First-principles data

Task: estimate the rVV10 result for tetragonal Si4CGe3 (P-4m2).
Answer: electronic density of states near the Fermi level (within about 0.4 eV) 0.090 states/eV per atom

Task: estimate the HISS result for tetragonal Zn4Pt3Rh (P4/mmm).
Answer: electronic density of states near the Fermi level (within about 0.4 eV) 0.141 states/eV per atom